Computed values

CH3Br adsorbate on Mo(110)
functional: rev-vdW-DF2
closest Br(ads)–Mo(surf) contact: 2.68 Å
longest carbon-hydrogen bond length in the adsorbate: 1.10 Å
C-Br bond length of the adsorbed species: 2.08 Å